polar Pca2₁ orthorhombic ZrO<sub>2</sub>, (001) film, biaxial strain ε = 0%, uniform switching, spacer layer becoming polar and polar layer becoming spacer
functional: RPA@r2SCAN on r2SCAN+rVV10 geometries
remark: not checked against measurements
switching barrier E<sub>b</sub>: 48.1 meV per formula unit

Pca2₁ Hf<sub>0.5</sub>Zr<sub>0.5</sub>O<sub>2</sub> with Sc on 6.25% and Ta on 6.25% of the cation sites, no applied stress, one quasirandom Hf<sub>14</sub>Zr<sub>14</sub>Sc<sub>2</sub>Ta<sub>2</sub>O<sub>64</sub> supercell, lowest-energy route found for polarity inversion of 32 f.u., path unconstrained
functional: r²SCAN
remark: not checked against measurements
switching barrier E<sub>b</sub>: 59.4 meV per formula unit

wurtzite GaN with 33.3% In on the cation sublattice, (0001)-oriented film at +2% epitaxial strain, biaxial, one Ga<sub>32</sub>In<sub>16</sub>N<sub>48</sub> special quasirandom structure, uniform switching through the hexagonal layered (h-BN-type) phase
functional: DFT-LDA
remark: not checked against measurements
switching barrier E<sub>b</sub>: 428.5 meV per formula unit
E<sub>reversed</sub> − E<sub>initial</sub> (dopants fixed in place): 0.2 meV per formula unit
½ΔP on switching, c-axis component: 118.6 μC cm⁻²

polar Pca2₁ HfO<sub>2</sub> containing Ca on 3.12% of cation sites together with compensating O-site vacancies on 1.56% of O sites, (111) film, +3% biaxial strain, Hf<sub>31</sub>CaO<sub>63</sub> SQS cell, homogeneous polarization switching via the tetragonal phase
functional: r2SCAN+rVV10
remark: not checked against measurements; the tetragonal structure is no minimum here, so the path may pass by others
switching barrier E<sub>b</sub>: 32.9 meV per formula unit
E<sub>reversed</sub> − E<sub>initial</sub> (dopants fixed in place): 6.6 meV per formula unit
½ΔP on switching, c-axis component: 39.4 μC cm⁻²
out-of-plane spontaneous polarisation: 22.1 μC cm⁻²